Simulation summary

wurtzite GaN in P63mc, Be on Ga's site next to Sc on Ga's site, net spin 1 μB at charge 0 and 0 μB at charge -1 / DFT-HSE06 (remark: such energies were too low in their lab check) / vertical emission energy if radiative (electron capture at charge 0): 1.62 eV / vertical photoionization energy (hole release from charge 0): 1.59 eV
beta-silicon nitride in P63/m, point defect Sb_Si, charge state -1, Sb relaxed off-center, resembling an interstitial–vacancy pair / r2SCAN + T-matrix (remark: not checked against measurements; the defect's scattering is probably a little low; a charged defect's resonance can depend on the cell's size; this method makes the pure crystal's conductivity far too high) / lowest resonant phonon-scattering frequency (sharp or broad, from the scattering phase shifts): 3.3 THz
(2×1) Si(001) with Cl termination everywhere else, band of the Si-Si stretch of SiH bonded to two Cl and Si (mixed with the motion of the slab's own bonds; symmetric Si-Cl stretch of Cl bonded to Si; one mode per cell) at the reacting site after the step SiHCl3(g) → SiHCl2* + Cl* (at the two atoms of one dimer (bare Si and bare Si)), simulation cell of 2.4 nm² / DFT-PBEsol (remark: not checked against measurements; the product may have lower forms; less sure, as it couples to atoms that were held) / infrared intensity (per cell, field normal to the surface): 1.7 km/mol
alpha-alumina, Y_Al-Ga_Al complex, charge +1, spin 1/2, about C1 symmetry, nucleus: O with 2 Al at 1.86 to 1.94 Å, 1 Ga at 1.94 Å and 1 Y at 2.13 Å, 2.32 Å from the atom with the most spin / DFT-HSE06 / principal ¹⁷O hyperfine value (smallest in size): -6.89 MHz / principal ¹⁷O hyperfine value (middle in size): -7.27 MHz / principal ¹⁷O hyperfine value (largest in size): -75.3 MHz / core-polarization part of the isotropic ¹⁷O hyperfine coupling: 18.6 MHz
hydroxylated monoclinic HfO2(001), with 7.6 bridging OH per nm², reaction O-H* + O-SiH2(NEt2)* → (O)2SiH2* + HNEt2 (later ligand exchange; following O-H* + SiH2(NEt2)2 → O-SiH2(NEt2)* + HNEt2; the grafted Si is bonded to one O of the surface), simulation cell of area 1.06 nm² / r2SCAN+rVV10 / length of the new Si-O bond in the product: 1.68 Å
OH-terminated α-cristobalite SiO2(101) bearing 4.9 single Si–OH groups per square nanometer, Cl atom (in C6H18ClSb2Si2; bonded to Sb) of the adsorbed product of the step O-SbCl2* + Sb(SiMe3)3 → O-SbCl(Sb(SiMe3)2)* + SiMe3Cl (earlier: SbCl3 binds at O-H and loses Cl as HCl), surface concentration Γ = 0.61 nm⁻² / HSE06 ΔSCF on r2SCAN+rVV10 geometries (remark: its lab check passed, but had no case like this; the product may have lower forms; less sure, as electrons probably drifted into a level that the hole pulls down) / core-level Cl 2p3/2 binding energy (from the vacuum level of the adsorbate-free surface, calibrated to one measured line): 204.28 eV
dissociation of adsorbed CH3CH2OH into adsorbed CH3CH2O and H on the Ir(111) surface precovered with 1.9 MeCp ligands per nm², A = 1.61 nm² / r2SCAN+rVV10//rev-vdW-DF2 (remark: the same calculation in rev-vdW-DF2 missed its lab check on clean surfaces' barriers; it binds differently on the clean surface; the clean surface's cell may differ in width) / energy of the transition state less that on the clean surface, both relative to the gas: 0.10 eV
ordered Hf0.5Zr0.5O2 in Pc, Vac_Zr-Vac_O complex, O site, 1 Hf + 2 Zr neighbours at a mean 2.11 Å, net moment 0 μB at charge -2 and 1 μB at charge -3 / HISS (remark: the host also self-traps holes; such values missed their lab check) / emission width at 0 K (hole capture at charge -3): 0.55 eV